Calculated properties

Formula & Space group & Method & Volume [Å³ per atom] \\
\hline
Mg2Pd2Ag3Au9 & C2 & PET-OMat-S (machine-learned potential) & 17.5 \\
manganese disilicide & I4/mmm & DFT-PBEsol & 11.5 \\
Nb3Ag & Fm-3m & DFT-PBEsol & 17.3 \\
K2MnCl4Br2 & I4/mmm & DFT-PBEsol & 26.1 \\